Calculated properties

When HfPdFeGa [F-43m] is calculated with DFT-HSE06 (remark: not the ground state), the bulk elastic modulus is 137 GPa.
We ran EAM (force field) on TaW$_{2}$Mo$_{8}$ [#12] and found that its bulk elastic modulus is 280 GPa.
When Mg$_{3}$Hg$_{3}$S$_{4}$Se$_{2}$ [#156] is calculated with DFT-PBEsol, the bulk elastic modulus is 55 GPa.
When Co$_{6}$NiPd [#6] (ordering with Pm symmetry, 67% of pairs unlike) is calculated with SevenNet-0 (machine-learned potential), the bulk elastic modulus is 174 GPa.
When Al6P3AsSb2 [P3m1] (on the lattice of Ga6P3AsSb2) is calculated with PET-MAD-S 1.6 (machine-learned potential), the bulk elastic modulus is 70 GPa.
We ran rev-vdW-DF2 on MgGeO$_{3}$ [#11] and found that its bulk elastic modulus is 60 GPa. In experiments on MgGeO3 (ilmenite structure, R-3), the bulk modulus is 187 GPa (isothermal, pressure derivative assumed 4, static compression).
We ran PET-OMAD-S (machine-learned potential) on ordered Cd$_{0.2}$Hg$_{0.4}$Zn$_{0.4}$S [#20] and found that its bulk elastic modulus is 65 GPa.
When NaHf$_{2}$N$_{3}$ [#164] is calculated with PET-OMAD-S+D3(BJ) (machine-learned potential), the bulk elastic modulus is 149 GPa.